Calculated properties

rock-salt AlN doped with 4.17 at.% La (cation basis), fully relaxed, single Al46La2N48 SQS by DFT-LDA (remark: not checked against measurements) → lattice constant a 4.089 Å
planar-constrained hexagonal h-Al0.83Sc0.17N with 16.7% of the cations replaced by La, fully relaxed, single Al32Sc8La8N48 SQS by DFT (PBEsol) (remark: not checked against measurements) → lattice constant a 3.531 Å, c-axis lattice constant 4.483 Å